When a (100)-oriented surface of orthorhombic osmium diboride (thickness t = 7.2 Å) is calculated with DFT-PBEsol, the average nearest-neighbor distance is 1.896 Å, the film thickness (nucleus to nucleus) is 5.644 Å and the minimum interatomic distance is 1.727 Å.
We ran DFT-PBE on the (110) surface of B2 RhAl in Pm-3m (8.5 Å film) and found that its average nearest-neighbor distance is 2.554 Å, its film thickness (nucleus to nucleus) is 6.471 Å and its minimum interatomic distance is 2.514 Å.